Formula	Symmetry	Functional	Heat of formation [eV atom⁻¹]
Hg4 Se6 Si1	Cc	r2SCAN+rVV10	-0.32
Cu8 Ir8 O48 Sr15 V1	P1	r2SCAN+U	-1.87
Cd1 P1 Sb1	Pna21	r2SCAN+rVV10	-0.03
C6H5ON2Cl	P21/c	r2SCAN+rVV10	-0.20
Mg7 Ni1 O48 Ta16	Fmmm	HSE	-2.93
Ga2SeS	P-3m1	r2SCAN+rVV10	-0.71
Si2 V3 W3	R32	r²SCAN	-0.40
Ge2 La1 Rh2	I4/mmm	r²SCAN	-0.97